Simulation summary

potassium lithium oxide (KLiO) (Cmce), (1 1 0) face, 12.8 Å thick; MACE-MPA-0+D3(BJ) (machine-learned potential); surface energy 0.67 J/m²